bare monoclinic HfO2(-111), one impact of a neutral 25 eV Ar atom, incident along the normal, on a line that passes 0.80 Å from O 1.2 Å below the top and 1.59 Å from Hf 1.2 Å below the top, slab at 0 K, depths below the host's highest atom, negative above it by r2SCAN molecular dynamics (remark: one trajectory, not a mean) -> depth z of the projectile 36.4 fs into the simulation 0.35 Å, depth z of the projectile 52.4 fs into the simulation 0.56 Å, depth z of the projectile 101 fs into the simulation -0.40 Å, depth z of the projectile 131 fs into the simulation -1.52 Å, depth z of the projectile 146 fs into the simulation -2.09 Å, depth z of the projectile 176 fs into the simulation -3.22 Å
bare W(100), one impact of a neutral 15 eV He atom, incident along the normal, on a line that passes 1.21 Å from W at the top and 1.58 Å from W at the top, slab at 0 K, depths below the host's highest atom, negative above it by r2SCAN molecular dynamics (remark: one trajectory, not a mean) -> depth z of the projectile 0.5 fs into the simulation -3.27 Å, depth z of the projectile 2.9 fs into the simulation -2.62 Å, depth z of the projectile 5.4 fs into the simulation -1.97 Å, depth z of the projectile 7.8 fs into the simulation -1.32 Å, depth z of the projectile 10.5 fs into the simulation -0.68 Å, depth z of the projectile 14 fs into the simulation -0.10 Å
(100)-oriented Si slab with a 2×1 reconstruction and every dimer atom singly terminated by Br, one impact of a neutral 15 eV Ar atom, incident along the normal, on a line that passes 0.93 Å from Br 2.1 Å above the top and 0.70 Å from Si at the top, slab at 0 K, depths below the host's highest atom, negative above it by r2SCAN molecular dynamics (remark: one trajectory, not a mean) -> depth z of the projectile 1.3 fs into the simulation -5.84 Å, depth z of the projectile 8.9 fs into the simulation -5.19 Å, depth z of the projectile 16.6 fs into the simulation -4.54 Å, depth z of the projectile 24.8 fs into the simulation -3.90 Å, depth z of the projectile 33.1 fs into the simulation -3.44 Å, depth z of the projectile 37.8 fs into the simulation -3.31 Å
bare Pt(111) slab, one impact of a neutral 6.8 eV Xe atom, incident at 30° from the normal, on a line that passes 1.91 Å from Pt at the top and 0.58 Å from Pt at the top, slab at 0 K, depths below the host's highest atom, negative above it by r2SCAN molecular dynamics (remark: one trajectory, not a mean) -> depth z of the projectile 161.7 fs into the simulation -2.07 Å, depth z of the projectile 197.7 fs into the simulation -2.63 Å, depth z of the projectile 233.7 fs into the simulation -3.20 Å, depth z of the projectile 269.7 fs into the simulation -3.77 Å, depth z of the projectile 305.7 fs into the simulation -4.33 Å